Simulation summary

Within LAK on r2SCAN geometries, an O atom (neighbours Ga at 1.92 Å (which has 4 O), Zn at 1.98 Å (4 O), Zn at 2.04 Å (4 O), In at 2.24 Å (4 O); 3.11 Å from the defect) at an O vacancy (charge +1; the missing O was bonded to 1 In, 1 Ga and 1 Zn; nearest metals In at 2.3 Å, Zn at 2.6 Å, Zn at 2.8 Å, Ga at 2.9 Å and In at 3.1 Å) in a-InGaZnO$_{4}$ at a low density of 5.24 g/cm³ (remark: a learned potential made the glass; it may ionize in a larger cell; this form is never the stable one in HSE06) is found to have a s contribution to the local spin moment in the PAW sphere of 0.013 electrons and an atomic p spin population (PAW sphere) of 0.053 electrons.